Computed values

| compound | space group | case | method | remark | result |
|---|---|---|---|---|---|
| F3I | No. 36 | - | rev-vdW-DF2 | - | longest distance from F to its first shell of neighbours 2.266 Å |
| F2HP | No. 19 | (001) biaxial strain, ε = -1% | r²SCAN+D3(BJ) | - | longest distance from F to its first shell of neighbours 1.612 Å; strain normal to the (001) plane 0.314 % |
| CrF2 | No. 14 | [100] axis strained uniaxially by +2.25% | r²SCAN | - | longest distance from F to its first shell of neighbours 1.997 Å; mean transverse strain -0.766 % |
| HfF2I2 | Cmmm | -0.8% uniaxial strain along [100] | PBE+D3(BJ) | - | longest distance from F to its first shell of neighbours 2.070 Å; mean transverse strain 0.070 % |
| MgPdF4 | Cmmm | - | PBE | - | longest distance from F to its first shell of neighbours 2.183 Å |
| AgF2Li | No. 8 | [100] axis strained uniaxially by -2.4% | PBEsol | - | longest distance from F to its first shell of neighbours 2.060 Å; mean transverse strain 1.100 % |
| FMnN | No. 31 | [001] axis strained uniaxially by -1% | PBEsol | - | longest distance from F to its first shell of neighbours 2.179 Å; mean transverse strain 0.217 % |
| CdF4Zn | No. 65 | - | PBEsol | - | longest distance from F to its first shell of neighbours 2.230 Å |
| CoF4Mn | No. 65 | [100] axis strained uniaxially by +1.6% | PBEsol | - | longest distance from F to its first shell of neighbours 2.111 Å; mean transverse strain -0.372 % |
| F2Ga2HfP4Zr | No. 44 | at a pressure of 4 GPa | PBEsol | - | longest distance from F to its first shell of neighbours 2.161 Å; change in volume -4.307 % |
| F6Fe2LiNa | No. 38 | [100] axis strained uniaxially by +0.5% | PBEsol | - | longest distance from F to its first shell of neighbours 2.263 Å; mean transverse strain -0.175 % |
| F3N3Re2 | No. 5 | [001] axis strained uniaxially by +1.5% | PBEsol | - | longest distance from F to its first shell of neighbours 2.076 Å; mean transverse strain -0.417 % |
| Cd2F6Zn | No. 71 | at a pressure of 12 GPa | rev-vdW-DF2 | - | longest distance from F to its first shell of neighbours 2.789 Å; change in volume -8.543 % |
| CaF6Sr2 | No. 71 | at a pressure of 5 GPa | PBEsol | - | longest distance from F to its first shell of neighbours 2.934 Å; change in volume -5.551 % |
| Na2CuF4 | P21/c | -0.75% biaxial strain in the (100) plane | PBEsol | - | longest distance from F to its first shell of neighbours 1.928 Å; strain normal to the (100) plane 0.624 % |
| HfNF | P-1 | -1% biaxial strain in the (001) plane | PBE | - | longest distance from F to its first shell of neighbours 2.499 Å; strain normal to the (001) plane 0.645 % |
| Ag2F5LiNa2 | No. 44 | at a pressure of 9 GPa | PBE | - | longest distance from F to its first shell of neighbours 2.409 Å; change in volume -12.41 % |
| F2HNa3 | No. 12 | [100] axis strained uniaxially by -0.8% | PBE | - | longest distance from F to its first shell of neighbours 2.372 Å; mean transverse strain 0.171 % |
| Ba2CrCuF8 | No. 69 | - | PBE | - | longest distance from F to its first shell of neighbours 1.962 Å |
| F8MnNi3 | No. 10 | (001) biaxial strain, ε = -2.4% | PBEsol | - | longest distance from F to its first shell of neighbours 2.060 Å; strain normal to the (001) plane 3.397 % |
| Ag5F3I2 | No. 71 | at a pressure of 3 GPa | PBE+D3(BJ) | - | longest distance from F to its first shell of neighbours 2.654 Å; change in volume -4.925 % |
| Nb2O2F3 | C2/c | +2% biaxial strain in the (001) plane | PBEsol | - | longest distance from F to its first shell of neighbours 2.114 Å; strain normal to the (001) plane -1.995 % |
| SnMoO4F2 | Pmmm | - | PBE | - | longest distance from F to its first shell of neighbours 2.071 Å |
| F2Ge | No. 19 | (100) biaxial strain, ε = -1% | rev-vdW-DF2 | - | longest distance from F to its first shell of neighbours 1.922 Å; strain normal to the (100) plane 1.634 % |
| CdZnH2F2 | Cmmm | at 15 GPa | PBEsol | - | longest distance from F to its first shell of neighbours 1.905 Å; change in volume -14.04 % |
| CuF4Ni | No. 65 | [100] axis strained uniaxially by +3% | PBE | doubtful | longest distance from F to its first shell of neighbours 2.077 Å; mean transverse strain -0.852 % |